First-principles data

Task: estimate the r²SCAN+rVV10 result for tetragonal ZrF4 (#139).
Answer: exfoliation energy 40.6 meV/Å² and exfoliation energy without the dispersion term 26.77 meV/Å²

Q: What does r²SCAN+rVV10 give for MoO3-II (P21/m)?
A: The exfoliation energy is 25.2 meV/Å².

Q: What does r²SCAN+D4 give for monoclinic AsTe2 (#12)?
A: The exfoliation energy is 16.0 meV/Å², the depth of a free layer's highest filled level below the vacuum's is 4.729 eV, the net moment of a free layer is 0 μB per nm², the theoretical excess of a free layer's least direct gap over its band gap is 0.57 eV and the theoretical excess of a free layer's band gap over the crystal's is 0.64 eV.

Q: What does r²SCAN+D4 give for orthorhombic ZrS5 (#63)?
A: The exfoliation energy is 14.2 meV/Å² and the exfoliation energy without the dispersion term is 4.16 meV/Å².

Q: What does r²SCAN+rVV10 give for 2H-NbSe2 (#194)?
A: The exfoliation energy is 22.64 meV/Å².

Task: estimate the r²SCAN+rVV10 result for rhombohedral GdB (#166).
Answer: exfoliation energy 113.62 meV/Å²

Q: What does r²SCAN+D4 give for GaGeTe (R-3m)?
A: The exfoliation energy is 14.0 meV/Å².

Task: estimate the r²SCAN+rVV10 result for rhombohedral Bi2SnS4 (#166).
Answer: exfoliation energy 17.6 meV/Å² and exfoliation energy without the dispersion term 3.05 meV/Å²

Task: estimate the optB86b-vdW result for ZrS3 (P21/m).
Answer: exfoliation energy 23.5 meV/Å²

Q: What does r²SCAN+rVV10 give for orthorhombic PrBeN (#63)?
A: The exfoliation energy is 277.19 meV/Å².

Task: estimate the r²SCAN+rVV10 result for Ni(SCN)2 (C2/m).
Answer: exfoliation energy 15.3 meV/Å² and exfoliation energy without the dispersion term 3.58 meV/Å²

Q: What does r²SCAN+rVV10 give for ZrMo2O8 (P-3m1)?
A: The exfoliation energy is 29.5 meV/Å² and the exfoliation energy without the dispersion term is 13.94 meV/Å².

Task: estimate the r²SCAN+D4 result for Si2Te (Cmcm).
Answer: exfoliation energy 16.4 meV/Å² and exfoliation energy without the dispersion term 5.97 meV/Å²

Task: estimate the r²SCAN+D4 result for Ho3AlC3 (Pmma).
Answer: exfoliation energy 240.2 meV/Å² and exfoliation energy without the dispersion term 227.26 meV/Å²

Q: What does r²SCAN+D4 give for Y4N3 (R-3m)?
A: The exfoliation energy is 142.7 meV/Å² and the exfoliation energy without the dispersion term is 131.34 meV/Å².

Task: estimate the r²SCAN+rVV10 result for tetragonal NbF4 (#139).
Answer: exfoliation energy 28.0 meV/Å² and exfoliation energy without the dispersion term 14.34 meV/Å²